ordered Ba<sub>1.5</sub>Ca<sub>0.5</sub>Ag<sub>2</sub>SeTeF<sub>2</sub> in #107, under biaxial strain of +2.4% in the (001) plane
functional: HSE06
lattice constant a: 6.352 Å
lattice constant c: 18.52 Å
density: 6.101 g/cm³
mean distance to the nearest neighbour: 2.640 Å
shortest distance from Ag to its first shell of neighbours: 2.778 Å
strain normal to the (001) plane: -3.272 %